{"compound": "Ge(100)-(2×1), with one H on each dimer atom", "system": "band of the antisymmetric Hf-N stretch of N bonded to two C and Hf (mixed with the rock of CH3 bonded to N; one mode per cell) at the reacting site after the step Ge-H* + Hf(NEtMe)4 → Ge-Hf(NEtMe)3* + HNEtMe, 1.3 nm² cell", "method": "rev-vdW-DF2", "remark": "not checked against measurements; the product may have lower forms", "infrared intensity (per cell, field normal to the surface) [km/mol]": 0.2}
{"compound": "H-terminated Si(100)-(2×1) (one H per dimer atom)", "system": "band of the twist of CH2 bonded to C and N (3 modes per cell) at the reacting site after the step Si-H* + Hf(NEtMe)4 → Si-Hf(NEtMe)3* + HNEtMe, in-plane cell area of 1.2 nm²", "method": "DFT-PBEsol", "remark": "not checked against measurements; the product may have lower forms", "infrared intensity (per cell, field normal to the surface) [km/mol]": 1.7}